Simulation summary

With DFT (r2SCAN), we obtain for orthorhombic strontium magnesium tin selenide SrMgSn₂Se₄ (space group Imma) (Imma order with 46% unlike pairs) a density ρ of 5.117 g/cm3, a nearest-neighbor distance averaged over all atoms of 2.936 angstrom, a lattice parameter a of 8.483 angstrom, a lattice constant b of 8.490 angstrom and a c-axis length of 11.99 angstrom. Calculations on cubic copper aluminum oxide CuAl₂O₄ (space group Fd-3m) (+0.5% uniaxial strain along [111]) with DFT (PBEsol) yield a lattice parameter a of 8.089 angstrom, a density ρ of 4.556 g/cm3, a nearest-neighbor distance averaged over all atoms of 1.918 angstrom, a d_min(O–first shell) of 1.910 angstrom, a largest O–ligand distance in the first coordination shell of 1.953 angstrom and an average lateral strain of -0.162 %. In the lab, unstrained CuAl2O4 (Fd-3m) shows a density of 4.532 g/cm³ (293 K). In the lab, unstrained CuAl2O4 (H1_1 (spinel type), Fd-3m) shows a = 8.09 Å (diffraction).